Simulation summary

r2SCAN+rVV10 gives rhombohedral CaLaNiSi (No. 160) an unscreened Drude plasma energy of 2.94 eV, a minimum Drude plasma frequency over polarization directions of 1.91 eV, an energy of the lowest-lying plasmon of 12.17 eV, a Q_LSP (−ε′/ε″) at 633 nm of 0.31, a solar absorptance of an opaque sample of 44 % and a visible transmittance T_vis at a film thickness of 10 nm of 42 %.